Calculated properties

crystal	symmetry	system	functional	remark	result
pair of neutral Mn and Mo atoms in vacuum	-	lowest electronic state found, spin-unrestricted	scalar-relativistic r2SCAN	-	⟨S²⟩ value at R = 0.6 Å 3.76; ⟨S²⟩ value at R = 0.7 Å 0.79; ⟨S²⟩ value at R = 0.8 Å 0.79; ⟨S²⟩ value at R = 0.9 Å 0.80; ⟨S²⟩ value at R = 1 Å 0.85; ⟨S²⟩ value at R = 1.1 Å 0.93
bare Ru(0001)	-	reaction PC4H11O3* + PC4H10O3* → P2C8H19O5* + H2O* at a full inhibitor layer of butylphosphonic acid (bound by BuPO3H2 → PC4H10O3* + ½ H2; 5.7 per nm²), 1.57 nm² cell	rev-vdW-DF2//r2SCAN+rVV10	r2SCAN+rVV10 missed its lab check on layers' densities and losses; a lower path may exist; other bonds change too	activation barrier 1.55 eV
cubic gold	Fm-3m, cubic	Au-site Sb at the (111) ISF, relative to its site in the bulk	PBEsol on rescaled r2SCAN geometries (VASP)	not checked against measurements	segregation energy in a hexagonally stacked layer 1.2 Å from the fault centre -0.134 eV; site energy at 3.6 Å from the fault center (cubic stacking) -0.068 eV
clean monoclinic ZrO2(-111)	-	ordered monolayer of the thiol C18H38S (R-SH → RS* + H*, R = octadecyl, H* on a surface anion), 2.25 molecules per nm², 1 per cell	rev-vdW-DF2	this kind of calculation missed its lab check; such tilts were far too large	chain tilt angle from the surface normal 66 degrees
the gas-phase reaction AlH2(iPr-amd) → AlH(CH3CH(CH3)NC(CH2)NCH(CH3)CH3) + H2	-	iPr-amd: N,N'-diisopropylacetamidinate	ωB97M(2)//PBE0-D3(BJ)	not checked against measurements	molar reaction enthalpy at 298 K 161.0 kJ mol⁻¹
amorphous HfO2 with 6.7 OH per nm²	-	HfCl4 adsorbed on a full inhibitor layer of 2,2,6,6-tetramethyl-3,5-heptanedione (enol) (bound by Hthd + OH* → C11H19O2* + H2O; 1.7 per nm²), less one molecule per cell,, 1.19 nm² cell, gas at 10 Pa	transition-state theory on ωB97M-V//r2SCAN+rVV10	not checked against measurements; one patch of a glass that a learned potential made; with estimated vibrations	log10 of the equilibrium fractional coverage by the intact molecule at 250 °C, ignoring reactions 0.0
w-GaN with 18.8% Ti and 6.25% compensating vacancies on the cation sublattice	-	stress-free, one quasi-random Ga36Ti9N48 cell, single domain	GGA-PBEsol	the same calculation in r2SCAN+rVV10 missed its lab check	d33 5.1 pm/V; d31 -2.0 pm/V; d15 -2.2 pm/V; d33,f (clamped film, along c) 3.76 pm/V
α-gallium nitride	-	Cl interstitial (Cl_i), with the pure elements as reservoirs	HSE	a lower state may be missing; not checked against measurements	midgap formation energy 6.07 eV; ground-state defect charge for EF − EV = Eg/2 1 e; charge-state +1 formation energy (EF at the VB maximum) 4.46 eV; charge-state -1 formation energy (EF at the VB maximum) 9.72 eV